{"formula": "Mn4Pd4Pt5", "sg": "#87", "xc": "vdW-DF", "remark": "doubtful: it includes the strain energy of another functional's geometry", "ΔH_f [eV atom⁻¹]": -0.27}
{"formula": "Ta3Nb5N8", "sg": "#156", "xc": "GGA-PBEsol", "ΔH_f [eV atom⁻¹]": -1.37}
{"formula": "TiRu6Si5", "sg": "Cmmm", "xc": "GGA-PBEsol", "ΔH_f [eV atom⁻¹]": -0.77}
{"formula": "TlSnBi", "sg": "#160", "xc": "OFR2", "remark": "doubtful: it includes the strain energy of another functional's geometry", "ΔH_f [eV atom⁻¹]": 0.04}
{"formula": "MgZn3Hf4N8", "sg": "#5", "xc": "revTPSS", "remark": "doubtful: it includes the strain energy of another functional's geometry", "ΔH_f [eV atom⁻¹]": -0.96}
{"formula": "RbK4AgAs2", "sg": "R-3m", "xc": "optB86b-vdW", "remark": "doubtful: it includes the strain energy of another functional's geometry", "ΔH_f [eV atom⁻¹]": -0.40}
{"formula": "Ti6InBi", "sg": "#200", "xc": "PET-MAD-S 1.6 (machine-learned potential)", "ΔH_f [eV atom⁻¹]": -0.20}
{"formula": "Ta2MoSi2C5", "sg": "#156", "xc": "r²SCAN", "remark": "doubtful: it includes the strain energy of another functional's geometry", "ΔH_f [eV atom⁻¹]": 0.04}
{"formula": "C12H8AuN5O3", "sg": "C2", "xc": "r²SCAN+D3(BJ)", "ΔH_f [eV atom⁻¹]": 0.01}
{"formula": "Cu2CoTiSe4", "sg": "#121", "xc": "revTPSS", "remark": "doubtful: it includes the strain energy of another functional's geometry", "ΔH_f [eV atom⁻¹]": -0.31}
{"formula": "LuWO4", "sg": "#65", "xc": "HSE", "ΔH_f [eV atom⁻¹]": -2.60}
{"formula": "AuAg2In2", "sg": "#107", "xc": "GGA-PBEsol", "ΔH_f [eV atom⁻¹]": -0.05}
{"formula": "Ga6AlAs6Sb", "sg": "#160", "xc": "PET-OMat-S+D3(BJ) (machine-learned potential)", "ΔH_f [eV atom⁻¹]": -0.26}
{"formula": "C10H7Sb3", "sg": "#2", "xc": "rVV10", "ΔH_f [eV atom⁻¹]": 0.29}
{"formula": "PdIn2Br4Cl2", "sg": "#139", "xc": "SevenNet-0 (machine-learned potential)", "ΔH_f [eV atom⁻¹]": -0.65}
{"formula": "Nb4Pt2In5", "sg": "P2/m", "xc": "vdW-DF2", "remark": "doubtful: it includes the strain energy of another functional's geometry", "ΔH_f [eV atom⁻¹]": 0.11}
{"formula": "Hf2Ta2Se7Te", "sg": "#6", "xc": "DFT-LDA", "remark": "doubtful: it includes the strain energy of another functional's geometry", "ΔH_f [eV atom⁻¹]": -0.96}
{"formula": "Ni4InSn2Sb", "sg": "#25", "xc": "HSE", "ΔH_f [eV atom⁻¹]": -0.17}
{"formula": "Pb2SnTi3O9", "sg": "#65", "xc": "r²SCAN", "ΔH_f [eV atom⁻¹]": -2.51}
{"formula": "HfSeTe", "sg": "#11", "xc": "r²SCAN+D3(BJ)", "ΔH_f [eV atom⁻¹]": -1.27}
{"formula": "Ti4AlGeC2", "sg": "#187", "xc": "r²SCAN", "ΔH_f [eV atom⁻¹]": -0.88}
{"formula": "PtCo3Al4", "sg": "#229", "xc": "r²SCAN", "ΔH_f [eV atom⁻¹]": -0.65}
{"formula": "palladium silicide", "sg": "#225", "experimental value": "Pd2Si (P-62m): formation enthalpy -240 kJ/mol (298 K)", "xc": "PET-OMat-S (machine-learned potential)", "ΔH_f [eV atom⁻¹]": -0.64}
{"formula": "AgAu", "sg": "#51", "experimental value": "Ag0.5Au0.5 (alloy, Fm-3m): formation enthalpy -0.95 kcal/mol (solid solution)", "xc": "rSCAN", "remark": "doubtful: it includes the strain energy of another functional's geometry", "ΔH_f [eV atom⁻¹]": -0.06}
{"formula": "VCo2Sn", "sg": "#225", "xc": "PET-OMat-S (machine-learned potential)", "ΔH_f [eV atom⁻¹]": -0.08}
{"formula": "TiRu2Al5", "sg": "#47", "xc": "rMS-RPBEl", "ΔH_f [eV atom⁻¹]": -0.44}
{"formula": "Nb2Ru5Al", "sg": "#47", "xc": "GGA-PBEsol", "ΔH_f [eV atom⁻¹]": -0.25}
{"formula": "Zn2SnAs3", "sg": "#8", "case": "ordered Cm structure", "xc": "r²SCAN", "ΔH_f [eV atom⁻¹]": -0.18}
{"formula": "Cu3AgAl3", "sg": "#1", "case": "P1 ordering, 42% unlike pairs", "xc": "PET-OMAD-S (machine-learned potential)", "ΔH_f [eV atom⁻¹]": -0.12}
{"formula": "NaPtTl2F6", "sg": "#139", "xc": "SOGGA", "ΔH_f [eV atom⁻¹]": -1.67}
{"formula": "Hf2S3Te", "sg": "#156", "xc": "rev-vdW-DF2", "ΔH_f [eV atom⁻¹]": -1.48}
{"formula": "BaCrS2", "sg": "#129", "xc": "r²SCAN", "ΔH_f [eV atom⁻¹]": -1.66}